| Formula | Space group | Functional | Result |
|---|---|---|---|
| monoclinic CrHfSe4 | P2/m, No. 10 | HSE | calculated VBM–CBM gap 0.00 eV |
| orthorhombic Tb2TeS2 | Immm, No. 71 | r2SCAN+rVV10 | electric field gradient V_zz at Te -5.50 ×10²¹ V/m²; η_Q(Te) 0.82; electric field gradient V_zz at S 0.20 ×10²¹ V/m²; η_Q(S) 0.28; S quadrupolar coupling magnitude 0.342 MHz; highest NQR transition frequency for S 0.173 MHz |